First-principles data

Formula, System, Theory, Remark, "E(+1/0) − E_V, with E_V of GaN [eV]"
S on N's site with added H near the interface of Si3N4 on the polar faces of GaN, "3.9 Å inside GaN from interface 1, Si3N4/GaN on the (0001) Ga face", r²SCAN, one site in one model; a metastable level in HSE06; the same calculation in HSE06 missed its lab check, 1.53